DFT results

Task: estimate the rigid-ion Morse (force field) result for NiGeO$_{3}$ (No. 148).
Answer: Hill shear modulus 97.33 GPa, VRH Young's modulus 251.2 GPa, single-crystal elastic constant C11 394.7 GPa, single-crystal elastic constant C12 153.1 GPa, single-crystal elastic constant C13 98.47 GPa and single-crystal elastic constant C33 328.1 GPa

Task: estimate the MS0 result for an In-on-Pd substitution (InPd) in Al$_{2}$PdTi$_{3}$ (No. 65) (1 out of 6).
Answer: DOS within ~0.4 eV of E$_{F}$ 0.896 states/eV per atom

Q: What does HSEsol give for the (100) In$_{3}$Ti$_{4}$Hf$_{2}$ surface (No. 12) (13.8 Å thick film)?
A: The DOS within ~0.2 eV of E$_{F}$ is 0.544 states/eV per atom.

Task: estimate the r2SCAN result for RhRb$_{2}$Cs$_{2}$O$_{4}$ (No. 8) (remark: doubtful).
Answer: average electron effective mass 4.89 m_e

In the lab, undoped GeO2 (rutile, P42/mnm) shows a band gap of 4.6 eV.
Q: What does PBEsol give for a Sn-on-Ge substitution (SnGe) in GeO$_{2}$ (germanium oxide) (No. 46) (x_Sn = 8.33%)?
A: The calculated largest eigenvalue gap in the neighborhood of the Fermi level is 3.355 eV and the calculated HOMO-LUMO gap is 3.355 eV.

Task: estimate the MACE-MPA-0 (machine-learned potential) result for a Hf-on-W substitution (HfW) in Al$_{5}$W (No. 182) (1 out of 6).
Answer: substitutional energy -0.21 eV

Task: estimate the HSE06 result for the (0001) surface of Sc2Te3 (R-3c) (9.9 Å film).
Answer: calculated electronic band gap 1.26 eV

Task: estimate the SevenNet-l3i5+D3(BJ) (machine-learned potential) result for the (11-20) surface of BaOsF6 (R-3m) (7.5 Å film).
Answer: surface formation energy 0.34 J/m2

Q: What does r²SCAN+D3(BJ)-ATM give for a neutral At interstitial ($\mathrm{At_{i}}$) in Tl$_{3}$OAt (No. 194) (supercell of 30 atoms)?
A: The net spin magnetization integrated over the cell is 1 μ_B and the largest single-site spin moment (m$_{max}$) is 0.306 μ_B.

Task: estimate the PBEsol result for the (110) Rh$_{2}$MnZr surface (No. 225) (6.6 Å thick film).
Answer: calculated electronic band gap 0.00 eV

Q: What does HSE06 give for a neutral H interstitial ($\mathrm{H_{i}}$) in InAuPd$_{2}$ (No. 123) (supercell of 32 atoms)?
A: The DOS within ~0.4 eV of E$_{F}$ is 0.164 states/eV per atom.

Task: estimate the HSE06 result for a neutral S-site vacancy (VS) (site 1 of 4) in SnGe$_{4}$S$_{4}$Te (No. 8) (supercell of 30 atoms).
Answer: calculated HOMO-LUMO gap 0.000 eV